Computed values

At the r2SCAN+rVV10 level, Ti3Ta6C7Br2 (space group P3m1) (nonmagnetic calculation) shows a mean atomic volume of 12.9 Å³ per atom.